{"compound": "a free-standing (110) film of 12 cation layers cut from anatase (I41/amd) TiO2", "system": "with 3 H2O taken up on each face per 25 Å² cell", "method": "r2SCAN+rVV10", "remark": "not checked against measurements; some molecules are loosely bound and turn easily; sensitive to the arrangement of H", "mean Bader charge of H2O bound to no cations (at the face with the higher vacuum level) [e]": 0.01, "average bond length of H₂O bonded to 1 cation on the surface with the higher vacuum level [Å]": 2.11, "average H₂O Bader charge on the termination with the higher vacuum level (species bound to 1 cation) [e]": 0.03}